Computed values

HSE06 on r2SCAN geometries gives a Zn atom (neighbours O at 1.93, 1.94 and 2.02 Å; H at 1.71 Å; nearest metal Zn at 2.73 Å; 1.71 Å from the defect) at an O vacancy holding one H (charge +1; as H on metal; the missing O was bonded to 4 Zn; nearest metals Zn at 1.9 Å, Zn at 2.0 Å, Zn at 2.1 Å, Zn at 2.1 Å and Zn at 3.5 Å) in amorphous indium zinc oxide with an atomic In:Zn ratio of 1:5 (remark: such values missed their lab check; a learned potential made the glass) a quadrupole coupling C_Q of ⁶⁷Zn of -16.5 MHz and a field-gradient asymmetry η of 0.20.
LAK on r2SCAN geometries predicts that a Zn atom (bonded to 4 O; 2.87 Å from the defect) at interstitial H (charge +1; as a hydroxyl; nearest metals Zn at 2.5 Å, Zn at 2.6 Å, Zn at 2.6 Å, Zn at 2.7 Å and Zn at 2.9 Å) in amorphous indium zinc oxide with an atomic In:Zn ratio of 1:2 (remark: such values missed their lab check; a learned potential made the glass) has a quadrupole coupling C_Q of ⁶⁷Zn of -20.5 MHz.
LAK on r2SCAN geometries predicts that a Zn atom (bonded to 4 O and 1 H; to 4 O without the defect; 2.18 Å from the defect) at an O vacancy with one H 3.7 Å away (charge -1; as H on metal; the missing O was bonded to 1 In, 1 Ga and 2 Zn; the metals nearest to the vacant site are Ga at 1.2 Å, Ga at 1.7 Å, Ga at 2.8 Å, Zn at 3.0 Å and In at 3.3 Å) in a-InGaZnO4 model prepared by cooling at 3 K/ps (remark: such values missed their lab check; a learned potential made the glass; it may ionize in a larger cell; metals trap two of the electrons, and in HSE06 such forms are almost never as stable as charge +1) has a quadrupole coupling C_Q of ⁶⁷Zn of -36.3 MHz.
LAK on r2SCAN geometries predicts that a Zn atom (bonded to 3 O; to 4 O without the defect; 2.74 Å from the defect) at an O vacancy holding one H (charge +1; as H on metal; the missing O was bonded to 1 Ga and 3 Zn; nearest metals Ga at 1.8 Å, Zn at 2.0 Å, Zn at 2.5 Å, Zn at 2.7 Å and Ga at 3.2 Å) in amorphous Ga-Zn oxide (Ga:Zn = 1:5) (remark: such values missed their lab check; a learned potential made the glass) has a quadrupole coupling C_Q of ⁶⁷Zn of 44.8 MHz.
LAK on r2SCAN geometries predicts that a Zn atom (bonded to 4 O; 3.67 Å from the defect) at interstitial H (charge +1; as a hydroxyl; nearest metals Zn at 2.3 Å, In at 2.6 Å, In at 2.7 Å, In at 2.7 Å and In at 2.8 Å) in amorphous indium zinc oxide with an atomic In:Zn ratio of 2:1 (remark: such values missed their lab check; a learned potential made the glass; the structure isn't a minimum in HSE06) has a quadrupole coupling C_Q of ⁶⁷Zn of -24.3 MHz.
r2SCAN with semicore states gives a Zn atom (bonded to 4 O at 1.96 to 2.07 Å) (the lower in coupling of 2 such) in amorphous In-Ga-Zn-O (In:Ga:Zn = 1:3:6) (defect-free, quenched sample 8) (remark: such values missed their lab check; a learned potential made the glass) a quadrupole coupling C_Q of ⁶⁷Zn of -14.7 MHz.
LAK on r2SCAN geometries gives a Zn atom (bonded to 4 O; 3.98 Å from the defect) at interstitial H (charge -1; as H on metal; nearest metals Zn at 1.7 Å, Zn at 1.7 Å, Zn at 2.8 Å, Zn at 3.1 Å and Ga at 3.2 Å) in amorphous gallium zinc oxide with an atomic Ga:Zn ratio of 1:1 (remark: such values missed their lab check; a learned potential made the glass; usually not the lowest form at this charge; the sign means little, as η is near 1) a quadrupole coupling C_Q of ⁶⁷Zn of 18.2 MHz.
r2SCAN predicts that a Zn atom (bonded to 4 O; 3.47 Å from the defect) at interstitial H (charge +1; as a hydroxyl; nearest metals Ga at 2.5 Å, In at 2.6 Å, In at 2.7 Å, Ga at 2.9 Å and Zn at 3.0 Å) in amorphous In-Ga-Zn oxide (In:Ga:Zn = 1:1:2) (remark: such values missed their lab check; a learned potential made the glass) has a quadrupole coupling C_Q of ⁶⁷Zn of -18.8 MHz and a field-gradient asymmetry η of 0.54.